Calculated properties

Ge dangling bond (backed by three Ge) with added H near the interface of GeO2 on Ge(001) (model 2), 2.3 Å into the Ge from interface 1
functional: HISS
remark: one site in one model; a lower structure may be missing; not checked against measurements
H binding energy at fixed charge state q = 0 (free-atom reference, positive = bound): 3.21 eV
E<sub>b</sub> vs. free H atom (E<sub>F</sub> = E<sub>V</sub> of Ge, positive if bound): 3.21 eV
binding energy relative to an isolated H atom with the Fermi level at Ge midgap (positive = bound): 3.01 eV
H detachment energy to a free atom (electron chemical potential at the Ge conduction band bottom, positive if bound): 2.55 eV